{"formula": "interstitial O atom in the vicinity of the a-HfO2/a-InGaZnO4 interface", "case": "1.1 Å into the amorphous HfO2 from interface 2, bonded to 1 Hf + 1 O + 1 Zn at charge +2, bonded to 3 Hf at charge -2", "xc": "r2SCAN meta-GGA", "remark": "one site in one model; a metastable level in HSE06; the glass itself may hold the carrier; the same calculation in HSE06 missed its lab check", "thermodynamic charge-state transition energy (-1/-2) measured from the valence band top of amorphous InGaZnO4 [eV]": 1.06}